{"compound": "4H-silicon carbide", "system": "In(C), 4H polytype, hexagonal carbon site, q = +1, 2 unpaired spins, without phonon-carrier scattering, defect density 1e20 cm⁻³, orientation-averaged", "method": "r²SCAN + T-matrix and Boltzmann transport", "remark": "this method missed its lab check on dopants that give free carriers; the defect's scattering is probably a little low; leaves out scattering by the defect's spin or reorientation", "κ_lat at 300 K with the defect modeled as a pure force-constant perturbation [W/mK]": 177}